First-principles data

Calculations on Au2MnRhS4 [P2] (1/1 SL) with DFT-PBEsol yield a magnetization M of 0.25 μ_B/atom.